Simulation summary

[r2SCAN molecular dynamics] initially bare monoclinic HfO2(-111), then modified (O replaced by 2 Cl: 0.8 per nm²), recoil ejection of HfCl from the surface, kick along the outward normal to the group HfCl as a whole with ligands that it shared with its neighbours, which has 5 Hf-O, 1 Hf-Cl and 1 Cl-Hf bonds to the surface and whose Hf lies 1.77 Å below the highest atom, 1.31 nm² cell at 0 K, one trajectory after a recoil of 19.6 eV, the departing fragment being the kicked atoms with any ligands that hung on them, less any that have broken away (remark: may be off, as the trajectory didn't conserve energy well): Δz(t = 13.9 fs) of the outgoing fragment = 0.57 Å, Δz(t = 25.55 fs) of the outgoing fragment = 1.02 Å, Δz(t = 41.04 fs) of the outgoing fragment = 1.54 Å, Δz(t = 57.25 fs) of the outgoing fragment = 2.02 Å, Δz(t = 77.99 fs) of the outgoing fragment = 2.51 Å, Δz(t = 108.08 fs) of the outgoing fragment = 3.00 Å